Within r²SCAN, MnV3S8 (space group P63mc) is found to have a mean Mn on-site force constant of 162 N/m, a mean V on-site force constant of 154 N/m and a mean S on-site force constant of 129 N/m.
Within r²SCAN, ZrCuGe2 (space group P4/nmm) is found to have a mean Zr on-site force constant of 163 N/m, a mean Cu on-site force constant of 102 N/m and a mean Ge on-site force constant of 130 N/m.
CuHg2GaSe4 (space group I-42m) was studied in r2SCAN+rVV10, where its mean Cu on-site force constant equals 61 N/m, its mean Hg on-site force constant equals 71 N/m, its mean Ga on-site force constant equals 139 N/m and its mean Se on-site force constant equals 126 N/m.
Within r²SCAN, rhombohedral Ga4HgAs4S (space group R3m, #160) is found to have a mean Hg on-site force constant of 74 N/m, a mean Ga on-site force constant of 155 N/m, a mean As on-site force constant of 177 N/m and a mean S on-site force constant of 123 N/m.
Within r²SCAN, tetragonal Ca2SrF6 (space group I4/mmm, #139) is found to have a mean Sr on-site force constant of 159 N/m, a mean Ca on-site force constant of 127 N/m and a mean F on-site force constant of 85 N/m.
Within r²SCAN, α-Gd2S3 is found to have a mean Gd on-site force constant of 124 N/m and a mean S on-site force constant of 106 N/m.
Within r²SCAN, Zn2OSe (space group I-42d) is found to have a mean Zn on-site force constant of 124 N/m, a mean O on-site force constant of 168 N/m and a mean Se on-site force constant of 154 N/m.
cubic ordered Cd0.125Zn0.875Se (space group F-43m, #216) was studied in r²SCAN, where its mean Cd on-site force constant equals 110 N/m, its mean Zn on-site force constant equals 94 N/m and its mean Se on-site force constant equals 136 N/m.
Within r²SCAN, Y3Ag3TeS8 (space group R-3m) is found to have a mean Ag on-site force constant of 16 N/m, a mean Y on-site force constant of 121 N/m, a mean Te on-site force constant of 146 N/m and a mean S on-site force constant of 91 N/m.
tetragonal ZnAgTe2 (space group I-42d, #122) was studied in r2SCAN+rVV10, where its mean Ag on-site force constant equals 72 N/m, its mean Zn on-site force constant equals 83 N/m and its mean Te on-site force constant equals 105 N/m.
tetragonal MoMgSr2O6 (space group I4/m, #87) was studied in r²SCAN, where its mean Sr on-site force constant equals 98 N/m, its mean Mg on-site force constant equals 183 N/m, its mean Mo on-site force constant equals 584 N/m and its mean O on-site force constant equals 199 N/m.
tetragonal BeMgS2 (space group I-42d, #122) was studied in r²SCAN, where its mean Mg on-site force constant equals 120 N/m, its mean Be on-site force constant equals 124 N/m and its mean S on-site force constant equals 156 N/m.
Within r²SCAN, C15 Zn2Hf (space group Fd-3m, #227) is found to have a mean Hf on-site force constant of 125 N/m and a mean Zn on-site force constant of 103 N/m.
hexagonal Zn2Ta (space group P63/mmc, #194) was studied in r²SCAN, where its mean Ta on-site force constant equals 177 N/m and its mean Zn on-site force constant equals 143 N/m.
Within r2SCAN+rVV10, rhombohedral Ga4CdSb4Se (space group R3m, #160) is found to have a mean Cd on-site force constant of 80 N/m, a mean Ga on-site force constant of 135 N/m, a mean Sb on-site force constant of 154 N/m and a mean Se on-site force constant of 115 N/m.
tetragonal InAuSe2 (space group I-42m, #121) was studied in r2SCAN+rVV10, where its mean Au on-site force constant equals 122 N/m, its mean In on-site force constant equals 118 N/m and its mean Se on-site force constant equals 130 N/m.
Within r2SCAN+rVV10, triclinic BaSbSe2F (space group P-1, #2) is found to have a mean Ba on-site force constant of 94 N/m, a mean Sb on-site force constant of 137 N/m, a mean Se on-site force constant of 91 N/m and a mean F on-site force constant of 56 N/m.
Within r2SCAN+rVV10, rhombohedral Bi2Sb2S3 (space group R-3m, #166) is found to have a mean Bi on-site force constant of 87 N/m, a mean Sb on-site force constant of 114 N/m and a mean S on-site force constant of 68 N/m.
Within r²SCAN, triclinic Mo2Hg2O7 (space group P-1, #2) is found to have a mean Hg on-site force constant of 141 N/m, a mean Mo on-site force constant of 744 N/m and a mean O on-site force constant of 247 N/m.
RbLiCrO4 (space group P31c) was studied in r²SCAN, where its mean Rb on-site force constant equals 33 N/m, its mean Li on-site force constant equals 74 N/m, its mean Cr on-site force constant equals 1028 N/m and its mean O on-site force constant equals 268 N/m.
rhombohedral W2ZnLa2Ba2O12 (space group R-3, #148) was studied in r²SCAN, where its mean Ba on-site force constant equals 106 N/m, its mean La on-site force constant equals 163 N/m, its mean Zn on-site force constant equals 125 N/m, its mean W on-site force constant equals 661 N/m and its mean O on-site force constant equals 196 N/m.
monoclinic RuSrO3 (space group P21/m, #11) was studied in r²SCAN, where its mean Sr on-site force constant equals 128 N/m, its mean Ru on-site force constant equals 503 N/m and its mean O on-site force constant equals 198 N/m.
Within r²SCAN, Ta (space group P-421m) is found to have a mean Ta on-site force constant of 196 N/m.
tetragonal GdNaO2 (space group I41/amd, #141) was studied in r²SCAN, where its mean Na on-site force constant equals 69 N/m, its mean Gd on-site force constant equals 229 N/m and its mean O on-site force constant equals 131 N/m.